First-principles data

crystal, theory, remark, "reaction energy relative to isolated adsorbed species, without coadsorbate interactions [eV]"
elementary step NiCl2* + Zn* → NiCl* + ZnCl* on Ni(111), RPBE//rev-vdW-DF2, this method puts whole depositions too far uphill, -0.14
surface step Ru(C2H5)Cl3* + H* → RuCl3* + C2H6* on the Al/Ru-terminated (110) face of RuAl, optB88-vdW//rev-vdW-DF2, this method puts whole depositions too far uphill, 0.49
reaction Mo(CH2CHCH2)Cp(CO)2* → MoCp(CO)2* + CH2CHCH2* on Mo(111), optB88-vdW//rev-vdW-DF2, this method puts whole depositions too far uphill, -0.57
reaction MoH(Cp)* → MoH* + (Cp)* on Mo/Si-terminated tetragonal MoSi2(110), rev-vdW-DF2, this method puts whole depositions too far uphill, 2.22